formula & symmetry & case & theory & remark & result \\
\hline
zinc-blende indium(III) phosphide & #216 & P-on-In antisite, total magnetic moment 0 μB for q = +2 and 1 μB for q = +1 & DD-r2SCAN & such values missed their lab check & Franck–Condon relaxation energy in charge state +2 after a vertical transition from charge state +1 0.56 eV; dimensionless Huang–Rhys coupling constant S for the defect relaxing in charge state +2 from its charge +1 geometry 25; energy of the effective phonon mode at charge +2, 1D configuration coordinate for the +2/+1 transition 22 meV; Franck–Condon relaxation energy in charge state +1 after a vertical transition from charge state +2 0.30 eV; dimensionless Huang–Rhys coupling constant S for the defect relaxing in charge state +1 from its charge +2 geometry 20; energy of the effective phonon mode at charge +1, 1D configuration coordinate for the +2/+1 transition 14 meV \\
diamond-cubic germanium & - & In–In defect pair (In$_{Ge}$–In$_{Ge}$), total magnetic moment 0 μB for q = 0 and 1 μB for q = -1 & DFT-HSE06 & the pair isn't bound at some charges; such values missed their lab check & Franck–Condon relaxation energy in charge state 0 after a vertical transition from charge state -1 0.12 eV; dimensionless Huang–Rhys coupling constant S for the defect relaxing in charge state 0 from its charge -1 geometry 9.2; energy of the effective phonon mode at charge 0, 1D configuration coordinate for the 0/-1 transition 13 meV; Franck–Condon relaxation energy in charge state -1 after a vertical transition from charge state 0 0.16 eV; dimensionless Huang–Rhys coupling constant S for the defect relaxing in charge state -1 from its charge 0 geometry 9.6; energy of the effective phonon mode at charge -1, 1D configuration coordinate for the 0/-1 transition 17 meV \\